First-principles data

According to r2SCAN ΔSCF on r2SCAN+rVV10 geometries, a C atom (bonded to 3 H and N; 5.1 Å above the adsorbate-free surface's top heavy atom; one of 4 alike) of intact adsorbed Sn(NMe2)4 on adsorbate-free Mo(110) (adsorption density 0.89 nm⁻²) (remark: not checked against measurements; at best metastable, as a reacted form is lower) has an initial-state term of the C 1s BE shift against C bonded to 3 H and N in tetrakis(dimethylamido)tin(IV) vapour, after addition of the work function of the surface without the adsorbate of 0.81 eV.

At the r2SCAN ΔSCF on r2SCAN+rVV10 geometries level, a C atom (in CH3O3S; bonded to 3 H and S) of reacted MeSO3H (split into CH3O3S (on Ru) and H (on O)) on 0.25 ML O(hcp)/Ru(0001)-(2×2) (adsorption density 0.99 nm⁻²) (remark: not checked against measurements; other products may be lower) shows an initial-state part of the C 1s shift (relative to C bonded to 3 H and S in gaseous MeSO3H, after adding the adsorbate-free surface's work function) of 1.20 eV.

According to r2SCAN ΔSCF on r2SCAN+rVV10 geometries, a C atom (bonded to 2 H and 2 C; one of 2 alike) of intact adsorbed tricarbonyl(1,3-cyclohexadiene)ruthenium on bare TiN(100) (coverage 0.86 per nm²) (remark: not checked against measurements) has an initial-state part of the C 1s shift (relative to C bonded to 2 H and 2 C in gaseous Ru(chd)(CO)3, after adding the adsorbate-free surface's work function) of -0.92 eV.